## Al(CH3CH(CH2)CH3)2(CH2CHCH2) adsorbed on Al/Co-terminated CoAl(110)
r2SCAN+rVV10//rev-vdW-DF2 results
remark: the same calculation in rev-vdW-DF2 missed its lab check on binding energies; a bond is so stretched that an adsorbate may be little more than its pieces; the program warned about an electronic state; some starts fell apart, so it may be short-lived; the slab's lower magnetic state isn't used
ΔG_ads (harmonic approximation, 200 °C, 10 Pa): -1.99 eV
ΔG_ads (harmonic approximation, 300 °C, 10 Pa): -1.68 eV
ΔG_ads (harmonic approximation, 400 °C, 10 Pa): -1.37 eV

## Al in place of Hf paired with a vacancy of O at the 180° domain wall on (010) in polar orthorhombic (Pca21) HfO2, with the tetragonal pattern kept and the polar layers in register, charge +1, defect at (0, 0, 0) and (0.25, -0.25, -0.25) of the non-polar parent's cell, 3-fold O site, one defect per 53 Å² of wall, wall moving with oxygen staying in its cation tetrahedron
r2SCAN+rVV10 results
remark: not checked against measurements; uncorrected for its images' field, which can attract the wall
migration barrier for the domain-wall step through the defect, easier direction: 0.048 eV
activation energy for the domain wall to step through the defect (harder direction): 0.128 eV
overall DW propagation barrier across the defect site (easier direction): 0.604 eV
overall DW propagation barrier across the defect site (harder direction): 0.661 eV

## Ta at the coincidence interface of Ru(0001) with O-terminated α-quartz SiO2(0001), one solute atom per 0.82 nm², matched at 13:4 surface cells, rotated by 13.9°, SiO2 strained by -0.9% and -0.9%
PBEsol results
remark: the same calculation in r2SCAN missed its lab check; an idealized interface, with no sites tried inside the SiO2; a lower, rearranged form isn't counted; the fracture surfaces are metastable; the bare oxygen-rich face may have a lower form
ΔW_sep per solute atom (Rice-Wang), solute on the Ru fracture surface, negative for embrittlement: 1.72 eV

## Si2N2O in the amorphous state, reaction Si-O + NH3 → Si-NH2 + H-O of one molecule with one Si-O bond, one 1.67 Å bond chosen for a low-energy final state, first coordination shell 2 O + 2 N around the attacked Si and 2 Si around the leaving O, whose bond angle is 89°
transition-state theory on r2SCAN+rVV10 results
remark: not checked against measurements; a learned potential made the glass; may be several orders of magnitude too high; a higher saddle may lie on the way; no tunnelling or back reaction
log10 of the rate constant in s⁻¹ from the pre-reaction complex at 25 °C: -17.0
log10 of the number of reactions per bond per second at 25 °C when equilibrated with the gas at 1 bar: -36.4